Mo3Te4Se2, sheet | PBE (remark: doubtful: the cell and its end members may not have kept one structure) | ΔE_mix vs. isostructural 2D MoTe2 and 2D MoSe2 7.136 meV/atom